Calculated properties

Q: What does HISS give for a Ge dangling bond (backed by two Ge and one Si) with added OH near the interface of SiO2 on relaxed Si0.25Ge0.75(001) (z = 0.5 Å into Si0.25Ge0.75, with z = 0 at interface 2) (remark: one site in one model; the site was built around H, so may be tight; a lower structure may be missing; the passivant doesn't stay bonded at the defect; the defect moves or rebonds away from this site; its rebonding leaves an atom further out short of a bond; its depth differs with its charge; not checked against measurements)?
A: The binding energy of OH at the defect relative to a free OH radical (positive if bound), same charge -1 before and after is 2.46 eV.